compound & case & functional & remark & NQCC C_Q for ²H [MHz] & electric-field-gradient (EFG) asymmetry η \\
\hline
amorphous InGaZnO_x (In/Ga/Zn molar ratio 3/1/1) & H atom (neighbours In at 1.75 Å (which has 4 O), In at 2.40 Å (5 O); nearest O at 2.67 and 2.73 Å) at an O vacancy holding one H (charge -1; as H on metal; the missing O was bonded to 4 In; nearest metals In at 2.1 Å, In at 2.1 Å, In at 2.5 Å, In at 2.6 Å and In at 2.8 Å) & LAK on r²SCAN geometries & such values missed their lab check, which had only other elements; a learned potential made the glass; it may ionize in a larger cell; metals trap two of the electrons, and in HSE06 such forms are almost never as stable as charge +1 & 0.060 & 0.21 \\